DFT results

formula; symmetry; system; functional; remark; highest phonon wavenumber at q = 0 (without LO–TO splitting) [cm-1]
cobalt manganese tantalum oxide CoMn2TaO6; P1; -; SevenNet-0 (machine-learned potential); without LO-TO splitting; 692
intermetallic Mn3FePd4; P2/m; -; PET-OMat-S (machine-learned potential); without LO-TO splitting; 228
K2Hg2STeSe; Cm; -; MACE-MPA-0 (machine-learned potential); without LO-TO splitting; 254
molybdenum tin selenide Mo15Sn2Se19; R-3c; -; r²SCAN; without LO-TO splitting; 312
CTe2; Pbcn; under 0.5 GPa; rVV10; without LO-TO splitting; 1058
BaCa2CdSi2O8; P-3m1; -; SevenNet-0 (machine-learned potential); without LO-TO splitting; 967
intermetallic CoPd2PtNi4; P4/mmm; -; DFT-LDA; without LO-TO splitting; 271
strontium nickel antimonide Sr4Ni3Sb; Pmm2; -; MACE-MPA-0 (machine-learned potential); without LO-TO splitting; 186
BaSrRhPb; R3m; -; PET-OMat-S (machine-learned potential); without LO-TO splitting; 149
BaSrCu2S2F2; P4mm; -; vdW-DF2; without LO-TO splitting; 292
rubidium sodium phosphide RbNa2P; R3m; -; PET-MAD-S 1.6 (machine-learned potential); without LO-TO splitting; 237
hafnium tantalum cobalt silicide HfTaCoSi2; I-4m2; -; MACE-MPA-0 (machine-learned potential); without LO-TO splitting; 570
Hg3BeS4; R3m; -; PET-OMAD-S (machine-learned potential); without LO-TO splitting; 604
HfTiO4; P-421m; -; GGA-PBEsol; without LO-TO splitting; 801
C8H7BrO2Ru; P-1; under 4 GPa; rVV10; without LO-TO splitting; 3241
intermetallic NbRu2Al; P4/mmm; -; GGA-PBEsol; without LO-TO splitting; 373
Hg3SnSeTe3; R3m; -; GGA-PBEsol; without LO-TO splitting; 140
lanthanum silver sulfide LaAgS; P4/nmm; -; MACE-MPA-0 (machine-learned potential); without LO-TO splitting; 245
TaW5Re; Fmm2; -; GGA-PBEsol; without LO-TO splitting; 210
C9H9ClO3; P21; under 2 GPa; MACE-MPA-0+D3(BJ) (machine-learned potential); "doubtful: it relaxed to a cell whose proportions differ from the given one's by over 8%; without LO-TO splitting"; 3162
ordered NaMgAs0.5P0.5; P-4m2; -; PET-OMAD-S (machine-learned potential); without LO-TO splitting; 297
Nb3Mo3SiGe; R3; -; PET-OMAD-S (machine-learned potential); without LO-TO splitting; 297
strontium copper gold antimonide Sr4CuAuSb2; P4/mmm; -; PBEsol+D3(BJ); without LO-TO splitting; 155
intermetallic TiAg2Al; P4/mmm; -; MACE-MPA-0 (machine-learned potential); without LO-TO splitting; 233
CuCN2; P63/mmc; -; GGA-PBEsol; without LO-TO splitting; 1943
H3CdSCl3; Pm; -; PET-MAD-S 1.6+D3(BJ) (machine-learned potential); without LO-TO splitting; 2511
ordered CdSe0.2Te0.8; I-4; -; MACE-MPA-0 (machine-learned potential); without LO-TO splitting; 158
intermetallic CoPt3; Cmmm; -; PET-OMat-S (machine-learned potential); without LO-TO splitting; 209
intermetallic BaIr2Ga5; Immm; -; PET-OMAD-S (machine-learned potential); without LO-TO splitting; 323
Ga5AlN3As3; P3m1; -; PET-OMAD-S (machine-learned potential); without LO-TO splitting; 686
C8H10ClN3O; P-1; under 1.5 GPa; PET-OMAD-S+D3(BJ) (machine-learned potential); "doubtful: it relaxed to a cell whose proportions differ from the given one's by over 8%; without LO-TO splitting"; 3346
C12H12S4; P21/c; -; r²SCAN+D3(BJ); without LO-TO splitting; 3116